DFT results

Sr2Ir2InSi in No. 99, Mössbauer signal from 193Ir nuclei / DFT-r2SCAN / electric quadrupole splitting at the iridium nucleus 1.84 mm/s / Vzz at the Ir nucleus 10.6 ×10²¹ V/m² / electric field gradient asymmetry η at the iridium nucleus 0.89
Cd2ZnS3 in No. 44 / DFT-r2SCAN / u_rms(S) along a at 298 K 0.110 Å / root mean square displacement (RMSD) of S along the crystallographic b axis at 298 K 0.107 Å / 298 K rms displacement ⟨u_c²⟩^(1/2) of sulfur atoms 0.112 Å
α-quartz SiO2 in P3221, F on O's site next to N on O's site / DFT-HSE06 (remark: F_O–N_O(+1) is lower with its parts further apart; F_O–N_O(0) is lower with its parts further apart) / (+/0) defect level above the top of the valence band 2.25 eV / (+/0) defect level below the bottom of the conduction band 5.56 eV
Mg10AuBi4 in No. 87, Mössbauer signal from 197Au nuclei / r2SCAN+rVV10 / electric quadrupole splitting at the gold nucleus 0.07 mm/s / Vzz at the Au nucleus 0.64 ×10²¹ V/m² / electric field gradient asymmetry η at the gold nucleus 0.00
alpha-NaFeO2 in R-3m / r2SCAN+SOC / orbital moment μL of Fe for spins parallel to the c axis 0.016 μB / orbital moment μL of O for spins parallel to the c axis 0.002 μB / Fe orbital moment for magnetization along the a axis 0.016 μB / O orbital moment for magnetization along the a axis 0.002 μB
DyPtGe2 in No. 71 / DFT-r2SCAN / Vzz at the Pt nucleus 6.43 ×10²¹ V/m² / electric field gradient asymmetry η at the platinum nucleus 0.88
Fm-3m PbSe(111) on P63/mmc WS2(0001) / r2SCAN+rVV10 with HSE06 band edges (remark: this method missed its lab check) / conduction band lineup (film measured from the substrate) -0.30 eV
Ca2BN2H in No. 62, positive charge carriers (holes) / r2SCAN+SOC / highest power factor normalised by the relaxation time at room temperature 12 ×10¹⁰ W/(m K² s)
Mn2Ni9Ir in No. 123, Mössbauer signal from 193Ir nuclei / DFT-r2SCAN / electric quadrupole splitting at the iridium nucleus -0.07 mm/s
θ-triiron carbide / r2SCAN+SOC / C orbital moment for magnetization along the a axis -0.002 μB / orbital moment μL of C for spins parallel to the c axis -0.002 μB
Hf3O3N2 in No. 8, Cl(O) center, Wyckoff site 2a, x = 0.81, y = 0, z = 0.32 / r2SCAN with HSE06 band edges / (0/-) defect level below the bottom of the conduction band 0.76 eV
Ca2Bi2Se5 in P-3m1, holes / r2SCAN+SOC (remark: The undoped crystal's own electrons and holes change the coefficient by 10 μV/K or more up to 10¹⁸ per cm³ at 600 K and up to 10¹⁹ at 900 K, and the second set's often at heavier doping and lower temperature too. Those values, of which some even have their sign reversed, hang on the gap, and on giving electrons and holes the same relaxation time. r2SCAN usually makes a gap too narrow. HSE06 gives these bands a gap of 0.72 eV) / thermopower at room temperature for a doping level of 1e+21 cm⁻³ 27 μV K⁻¹
a-Zr50Nb29Ta14Ni7 (at.%) / DFT-r2SCAN (remark: a learned potential made the glass) / Young's modulus 67.890 GPa
Pnma GeS(100) on F-43m BP(100) / r2SCAN+rVV10 / minimum atom–atom distance between film and substrate 1.83 Å
cobaltic sulfide (Co2S3) in No. 148 / r2SCAN+SOC / magnetic anisotropy constant K 0.12 MJ/m³ / E_MCA 0.12 meV per magnetic atom
Ba5Sb2P in No. 62 / r2SCAN+rVV10 / shortest Ba–P distance 3.16 Å / shortest Ba–Sb distance 3.56 Å